A neutral Ti vacancy in BaTiO<sub>3</sub> (barium titanate) (Amm2, #38) (30-atom host supercell) was studied in r2SCANh (remark: doubtful: the moment doesn't fit the electron count, so bands are partly filled on this k-mesh), where its calculated largest gap near E<sub>F</sub> equals 2.739 eV, its calculated gap between the highest occupied and lowest unoccupied levels equals 0.000 eV, its total spin moment per cell equals 1.5 Bohr magnetons and its maximum local spin moment equals 0.442 Bohr magnetons. As measured, undoped BaTiO3 (perovskite, P4mm) has a band gap of 3.3 eV (approximate).

Al2O3 (Pnnm) was studied in HSE06@PBE, where its calculated largest gap near E<sub>F</sub> equals 5.140 eV and its calculated gap between the highest occupied and lowest unoccupied levels equals 5.140 eV. In experiments on Al2O3 (sapphire, R-3c), the band gap is 9.0 eV.

A neutral O vacancy in B3 zinc oxide (32-atom host supercell) was studied in revPBE+D3(BJ), where its calculated largest gap near E<sub>F</sub> equals 1.784 eV and its calculated gap between the highest occupied and lowest unoccupied levels equals 1.784 eV. As measured, undoped ZnO (zinc blende, F-43m) has a band gap of 3.27 eV.

Within DFT-HSE06, CdHg<sub>2</sub>S<sub>3</sub> (P3m1, #156) is found to have a calculated largest gap near E<sub>F</sub> of 0.792 eV and a calculated gap between the highest occupied and lowest unoccupied levels of 0.792 eV.

A neutral Hf vacancy in monoclinic hafnium oxide (P2<sub>1</sub>/c, #14) (24-atom host supercell) was studied in PBE0, where its calculated largest gap near E<sub>F</sub> equals 3.309 eV, its calculated gap between the highest occupied and lowest unoccupied levels equals 0.000 eV, its total spin moment per cell equals 4 Bohr magnetons and its maximum local spin moment equals 0.772 Bohr magnetons. When undoped HfO2 (monoclinic, P21/c) is measured, the band gap is 5.8 eV.

Within DFT-PBE, As substituting for Se (site 1 of 4) in a sheet of Sn<sub>2</sub>GeS<sub>2</sub>Se<sub>4</sub> (25% As substitution) (remark: doubtful) is found to have a calculated largest gap near E<sub>F</sub> of 0.316 eV.

Within DFT-r2SCAN, Sr3As2O8 (R-3m) is found to have a calculated largest gap near E<sub>F</sub> of 5.029 eV and a calculated gap between the highest occupied and lowest unoccupied levels of 5.029 eV.

Within DFT (LDA), Mg substituting for Li (site 2 of 2) in CuAgLi<sub>2</sub>H<sub>4</sub>O<sub>4</sub> (P2, #3) (substituted fraction x = 1/4) is found to have a calculated largest gap near E<sub>F</sub> of 0.318 eV and a calculated gap between the highest occupied and lowest unoccupied levels of 0.000 eV.

Within PBE0, tohdite (HAl<sub>5</sub>O<sub>8</sub>) is found to have a calculated largest gap near E<sub>F</sub> of 7.744 eV and a calculated gap between the highest occupied and lowest unoccupied levels of 7.744 eV.

Within DFT-r2SCAN, a neutral O interstitial in ScInSi2O7 (C2) (33-atom cell) is found to have a calculated largest gap near E<sub>F</sub> of 4.036 eV and a calculated gap between the highest occupied and lowest unoccupied levels of 4.036 eV.

Within DFT-r2SCAN, Li<sub>16</sub>Nb<sub>2</sub>N<sub>8</sub>O (R-3, #148) is found to have a calculated largest gap near E<sub>F</sub> of 3.942 eV and a calculated gap between the highest occupied and lowest unoccupied levels of 3.942 eV.

H substituting for O (4-fold site) in NaLiNb2O6 (R3) (1 in 24) was studied in DFT-PBE, where its calculated largest gap near E<sub>F</sub> equals 2.727 eV and its calculated gap between the highest occupied and lowest unoccupied levels equals 0.000 eV.

A neutral H vacancy (11-fold site) in orthorhombic calcium hydride (24-atom host supercell) was studied in PBE0 (remark: doubtful), where its calculated largest gap near E<sub>F</sub> equals 2.168 eV, its calculated gap between the highest occupied and lowest unoccupied levels equals 1.998 eV, its total spin moment per cell equals 1 Bohr magnetons and its maximum local spin moment equals 0.042 Bohr magnetons.

Within r2SCAN0, a neutral Te vacancy (site 4 of 5) in BiSb3SeTe5 (Cm) (30-atom cell) is found to have a calculated largest gap near E<sub>F</sub> of 0.946 eV and a calculated gap between the highest occupied and lowest unoccupied levels of 0.946 eV.

Within PBEsol0, LuScSi2O7 (C2) is found to have a calculated largest gap near E<sub>F</sub> of 7.339 eV and a calculated gap between the highest occupied and lowest unoccupied levels of 7.339 eV.

A neutral interstitial H atom in ordered Ge<sub>1.5</sub>Si<sub>1.5</sub>N<sub>4</sub> (R3, #146) (28-atom host supercell) was studied in LAK, where its calculated largest gap near E<sub>F</sub> equals 3.848 eV and its calculated gap between the highest occupied and lowest unoccupied levels equals 0.000 eV.